Calculated properties

crystal & space group & method & result \\
\hline
CaRe$_3$(OH)$_3$S$_4$·3H$_2$O & P$\bar{3}$, trigonal & r2SCAN+rVV10 & rms displacement at 298 K (Ca, c) 0.107 Å; rms displacement at 298 K (Ca, perpendicular to c) 0.103 Å; rms displacement at 298 K (Re, c) 0.080 Å; rms displacement at 298 K (Re, perpendicular to c) 0.083 Å; rms displacement at 298 K (O, c) 0.135 Å; rms displacement at 298 K (O, perpendicular to c) 0.138 Å \\
Ni3CoF8 & C222 & r2SCAN+U & rms displacement at 298 K (Ni, a) 0.090 Å; rms displacement at 298 K (Ni, b) 0.089 Å; rms displacement at 298 K (Ni, c) 0.079 Å; rms displacement at 298 K (Co, a) 0.109 Å; rms displacement at 298 K (Co, b) 0.091 Å; rms displacement at 298 K (Co, c) 0.077 Å \\
YCrS3 & Pnma & r2SCAN meta-GGA & rms displacement at 298 K (S, a) 0.083 Å; rms displacement at 298 K (S, b) 0.089 Å; rms displacement at 298 K (S, c) 0.086 Å \\
BaNi(PO$_4$)$_2$ & P$\bar{3}$, trigonal & r2SCAN+U & rms displacement at 298 K (Ba, c) 0.097 Å; rms displacement at 298 K (Ba, perpendicular to c) 0.086 Å; rms displacement at 298 K (Ni, c) 0.066 Å; rms displacement at 298 K (Ni, perpendicular to c) 0.054 Å; rms displacement at 298 K (P, c) 0.070 Å; rms displacement at 298 K (P, perpendicular to c) 0.061 Å \\
Bi$_2$Sb$_2$S$_3$ & R$\bar{3}$m, rhombohedral & r2SCAN+rVV10 & rms displacement at 298 K (Bi, c) 0.123 Å; rms displacement at 298 K (Bi, perpendicular to c) 0.106 Å; rms displacement at 298 K (Sb, c) 0.149 Å; rms displacement at 298 K (Sb, perpendicular to c) 0.109 Å; rms displacement at 298 K (S, c) 0.117 Å; rms displacement at 298 K (S, perpendicular to c) 0.114 Å \\
Sr$_2$Cu$_2$CoO$_2$S$_2$ & I4/mmm, tetragonal & r2SCAN meta-GGA & rms displacement at 298 K (Sr, c) 0.087 Å; rms displacement at 298 K (Sr, perpendicular to c) 0.084 Å; rms displacement at 298 K (Cu, c) 0.130 Å; rms displacement at 298 K (Cu, perpendicular to c) 0.147 Å; rms displacement at 298 K (Co, c) 0.104 Å; rms displacement at 298 K (Co, perpendicular to c) 0.065 Å \\
low-temperature libethenite (copper hydroxyphosphate) & - & r2SCAN meta-GGA & rms displacement at 298 K (Cu, a) 0.099 Å; rms displacement at 298 K (Cu, b) 0.116 Å; rms displacement at 298 K (Cu, c) 0.095 Å; rms displacement at 298 K (H, a) 0.192 Å; rms displacement at 298 K (H, b) 0.128 Å; rms displacement at 298 K (H, c) 0.165 Å \\
Nb$_9$MoO$_{25}$ & C2, monoclinic & r2SCAN+U & rms displacement at 298 K (O, a) 0.094 Å; rms displacement at 298 K (O, b) 0.099 Å; rms displacement at 298 K (O, c) 0.094 Å \\
Ba$_2$Sb$_2$O$_5$ & P2$_1$/c, monoclinic & r2SCAN meta-GGA & rms displacement at 298 K (O, a) 0.124 Å; rms displacement at 298 K (O, b) 0.119 Å; rms displacement at 298 K (O, c) 0.133 Å \\
RbSr(CO$_3$)F & P$\bar{6}$m2, hexagonal & r2SCAN meta-GGA & rms displacement at 298 K (Rb, c) 0.114 Å; rms displacement at 298 K (Rb, perpendicular to c) 0.135 Å; rms displacement at 298 K (Sr, c) 0.089 Å; rms displacement at 298 K (Sr, perpendicular to c) 0.092 Å; rms displacement at 298 K (C, c) 0.121 Å; rms displacement at 298 K (C, perpendicular to c) 0.089 Å \\
KGd$_2$CuS$_4$ & Cmcm, orthorhombic & r2SCAN meta-GGA & rms displacement at 298 K (Cu, a) 0.116 Å; rms displacement at 298 K (Cu, b) 0.116 Å; rms displacement at 298 K (Cu, c) 0.099 Å; rms displacement at 298 K (S, a) 0.086 Å; rms displacement at 298 K (S, b) 0.095 Å; rms displacement at 298 K (S, c) 0.100 Å \\
BaO$_3$ & Aea2, orthorhombic & r2SCAN meta-GGA & rms displacement at 298 K (Ba, a) 0.119 Å; rms displacement at 298 K (Ba, b) 0.108 Å; rms displacement at 298 K (Ba, c) 0.111 Å; rms displacement at 298 K (O, a) 0.138 Å; rms displacement at 298 K (O, b) 0.141 Å; rms displacement at 298 K (O, c) 0.138 Å \\
SrGaAs & Pnma & r2SCAN+rVV10 & rms displacement at 298 K (Sr, a) 0.101 Å; rms displacement at 298 K (Sr, b) 0.098 Å; rms displacement at 298 K (Sr, c) 0.105 Å; rms displacement at 298 K (Ga, a) 0.106 Å; rms displacement at 298 K (Ga, b) 0.104 Å; rms displacement at 298 K (Ga, c) 0.095 Å \\
Ba$_3$CoSb$_2$O$_9$ & P$\bar{3}$m1, trigonal & r2SCAN+U & rms displacement at 298 K (Ba, c) 0.072 Å; rms displacement at 298 K (Ba, perpendicular to c) 0.072 Å; rms displacement at 298 K (Co, c) 0.071 Å; rms displacement at 298 K (Co, perpendicular to c) 0.068 Å; rms displacement at 298 K (Sb, c) 0.050 Å; rms displacement at 298 K (Sb, perpendicular to c) 0.051 Å \\
Ag$_2$CdSiTe$_4$ & I$\bar{4}$2m, tetragonal & r2SCAN+rVV10 & rms displacement at 298 K (Ag, c) 0.193 Å; rms displacement at 298 K (Ag, perpendicular to c) 0.192 Å; rms displacement at 298 K (Cd, c) 0.172 Å; rms displacement at 298 K (Cd, perpendicular to c) 0.155 Å; rms displacement at 298 K (Si, c) 0.114 Å; rms displacement at 298 K (Si, perpendicular to c) 0.115 Å \\
BaCrF$_5$ & P2$_1$2$_1$2$_1$, orthorhombic & r2SCAN+U & rms displacement at 298 K (F, a) 0.122 Å; rms displacement at 298 K (F, b) 0.117 Å; rms displacement at 298 K (F, c) 0.112 Å \\